[r2SCAN on HSE06 geometries] h-boron nitride, N-vacancy pair (N_B–v_B), at the measured lattice, charge +1, spin 1, about C2v symmetry, nucleus: B with 3 N at 1.47 to 1.48 Å, 2.46 Å from the atom with the most spin: CQ(¹¹B) = 3.17 MHz, local spin population from Voronoi analysis = 0.064 electrons